Simulation summary

[DFT (PBEsol)] ZrTa7C4 (P3m1) (remark: doubtful): energy of mixing from Zr2C and Ta2C in the P-3m1 structure = 17.76 meV/atom